First-principles data

Within r²SCAN+rVV10//rev-vdW-DF2, CHCCHCH2CHC adsorbed on the Pt(111) surface (remark: the same calculation in rev-vdW-DF2 missed its lab check) is found to have a formation energy (against CH4(g) and H2(g)) of 6.06 eV.
substitutional N on an O site near the amorphous Al2O3/amorphous In3GaZn2O8 interface (6.9 Å into the amorphous In3GaZn2O8 from interface 1, at a site bonded to 1 Ga + 1 In + 2 Zn, Fermi level at the VBM of amorphous In3GaZn2O8, against N2 molecules and O2 molecules) was studied in HISS (remark: one site in one model; includes a wider rearrangement of the stack; not converged with the cell's size; its depth differs with its charge; not checked against measurements), where its formation energy (charge +4) equals -4.59 eV.
the Ga vacancy (V_Ga) near the Al2O3/Ga-terminated GaAs(001) interface (6.1 Å into the GaAs from interface 1, the upper cation-terminated (001) face of GaAs against Al2O3, at a site bonded to 4 As, Fermi level at the VBM of GaAs, against α-Ga) was studied in HISS (remark: one site in one model; the defect moves or rebonds away from this site; a hybrid's energy for a metal is a doubtful reference; not checked against measurements), where its formation energy (charge 0) equals 4.65 eV.
atomic C coadsorbed with 8.9 preadsorbed Cl atoms per nm² on Mo(110) (1.12 nm² cell) was studied in rev-vdW-DF2 (remark: this method missed its lab check on clean surfaces; the surface itself rearranges; the layer rearranges into a higher form than its reference, and a lower one may exist), where its formation energy (against CH4(g) and H2(g)) equals 1.17 eV and its change in adsorption energy from the clean surface (positive if weaker) equals 0.30 eV.
atomic H adsorbed on Ru/Si-terminated CsCl-type RuSi(110) precovered with 6.2 N per nm² (0.97 nm² cell) was studied in r²SCAN+rVV10//rev-vdW-DF2 (remark: the same calculation in rev-vdW-DF2 missed its lab check on clean surfaces; the surface itself rearranges), where its formation energy (against H2(g)) equals -0.23 eV and its change in adsorption energy from the clean surface (positive if weaker) equals 0.05 eV.
the C vacancy near the interface of a SiO2 layer on 4H-SiC(1-100) (2.1 Å into the 4H-SiC from interface 2, at a site bonded to 4 Si, Fermi level at the VBM of 4H-SiC, against graphite) was studied in r2SCAN meta-GGA (remark: one site in one model; the defect moves or rebonds away from this site; not checked against measurements), where its formation energy (charge +2) equals 1.63 eV and its formation energy (charge +1) equals 2.82 eV.
Within RPBE//rev-vdW-DF2, atomic hydrogen bound to Ru(10-15) in the presence of 2.4 preadsorbed acac ligands per nm² (1.69 nm² cell, acac: acetylacetonate) (remark: the same calculation in rev-vdW-DF2 missed its lab check on clean surfaces) is found to have a formation energy (against H2(g)) of -0.41 eV.
Within HSE06 hybrid DFT, O-site vacancy in 5:1 In:Zn amorphous oxide (cation atomic ratio) (mean over 7 sites with 3 In around the O site, Fermi level at the conduction band minimum, against ½O2) (remark: a learned potential made the glass; not checked against measurements) is found to have a formation energy (charge +2) of 2.00 eV.
interstitial chlorine in amorphous gallium zinc oxide (Ga:Zn = 2:1) (at a site where it rests at charge -1 as a chloride ion, with Cl bonded to Zn at 2.31 Å, Zn at 2.40 Å, Fermi level at the conduction band minimum, against ½Cl2) was studied in DD-PBE0 (remark: a learned potential made the glass; not checked against measurements; one site in one model), where its formation energy (charge -1) equals -2.03 eV.
In on Al's site near the interface of Al2O3 on As-terminated In0.5Ga0.5As(001) (5.1 Å into the amorphous Al2O3 from interface 1, the upper As-terminated (001) face of In0.5Ga0.5As against Al2O3, at a site bonded to 5 O, Fermi level at the VBM of In0.5Ga0.5As, against tetragonal In and fcc Al) was studied in HSE06 hybrid DFT (remark: one site in one model; includes a wider rearrangement of the stack; not converged with the cell's size; a hybrid's energy for a metal is a doubtful reference; not checked against measurements), where its formation energy (charge -2) equals 5.79 eV.
Within RPBE//rev-vdW-DF2, Al(CH3)2 adsorbate on NiAl(100), Al-terminated (remark: the same calculation in rev-vdW-DF2 missed its lab check) is found to have a formation energy (against Al(s), CH4(g) and H2(g)) of 0.59 eV.
Within HISS, one N atom replacing one O atom in amorphous In-Ga-Zn oxide (In:Ga:Zn atomic ratio 1:1:4) (at an O site originally bonded to Ga at 1.83 Å, Zn at 1.98 Å, In at 2.05 Å, Fermi level at the conduction band minimum, against ½N2 and ½O2) (remark: a learned potential made the glass; not checked against measurements, and a related check on crystals missed; one site in one model; includes a lasting rearrangement of the glass) is found to have a formation energy (charge +1) of 5.57 eV.
Within r²SCAN+rVV10//rev-vdW-DF2, H* on Si-terminated NbSi2(10-12) with I preadsorbed at a coverage of 5.2 nm⁻² (1.53 nm² cell) (remark: the same calculation in rev-vdW-DF2 missed its lab check on clean surfaces) is found to have a formation energy (against H2(g)) of -0.29 eV and a change in adsorption energy from the clean surface (positive if weaker) of 0.26 eV.
interstitial fluorine in amorphous gallium zinc oxide (Ga:Zn = 1:1) (at a site where it rests at charge -1 as a fluoride ion, with F bonded to Zn at 1.94 Å, Zn at 1.99 Å, Fermi level at the conduction band minimum, against ½F2) was studied in HISS (remark: a learned potential made the glass; not checked against measurements; one site in one model; includes a lasting rearrangement of the glass), where its formation energy (charge -1) equals -4.38 eV.
Within HSE06 hybrid DFT, interstitial O near the SiO2/Si0.75Ge0.25(001) interface, with the Si0.75Ge0.25 strained to Si (0.1 Å into the Si0.75Ge0.25 from interface 1, bonded to 2 Si at charge 0, bonded to 2 Si at charge -2, Fermi level at the VBM of Si0.75Ge0.25, against O2 molecules) (remark: one site in one model; not checked against measurements) is found to have a formation energy (charge 0) of -3.90 eV.
BH2 adsorbed on Ir(211) precovered with 12.8 F per nm² (1.09 nm² cell) was studied in optB88-vdW//rev-vdW-DF2 (remark: the same calculation in rev-vdW-DF2 missed its lab check on clean surfaces; a bond is so stretched that an adsorbate may be little more than its pieces; the layer rearranges into a higher form than its reference, and a lower one may exist), where its formation energy (against BH3(g) and H2(g)) equals -1.64 eV.